Computed values

Mo1 S1 Se3 Te2 W2, 2D form, -1.5% biaxial strain in its plane; PBEsol (remark: doubtful); directional harmonic mean hole mass ⟨1/m$_{h}$*⟩⁻¹: 0.564 m_e
Sr2TiSnO6 (Pmm2); r2SCAN (remark: doubtful); directional harmonic mean hole mass ⟨1/m$_{h}$*⟩⁻¹: 1.129 m_e
Mo1 Se4 W1, 2D form; PBEsol; directional harmonic mean hole mass ⟨1/m$_{h}$*⟩⁻¹: 0.534 m_e
monoclinic Al2 Ga3 In1 N6 (Cm); r2SCAN (remark: doubtful); directional harmonic mean hole mass ⟨1/m$_{h}$*⟩⁻¹: 0.653 m_e
orthorhombic S3 Se2 Sn5 (Imm2), on the lattice of Pb5S3Se2; PBE (remark: doubtful: the gap is so narrow that the bands may be inverted); directional harmonic mean hole mass ⟨1/m$_{h}$*⟩⁻¹: 0.118 m_e
BaSrHf2O6 (P4/mmm); LDA (remark: doubtful); directional harmonic mean hole mass ⟨1/m$_{h}$*⟩⁻¹: 1.195 m_e
Ga1 Se1, 2D form; r2SCAN (remark: doubtful); directional harmonic mean hole mass ⟨1/m$_{h}$*⟩⁻¹: 2.429 m_e
monoclinic Hf1 O4 Zr1 (P2$_{1}$/m), +1.6% biaxial strain in the (001) plane; PBEsol (remark: doubtful); directional harmonic mean hole mass ⟨1/m$_{h}$*⟩⁻¹: 1.206 m_e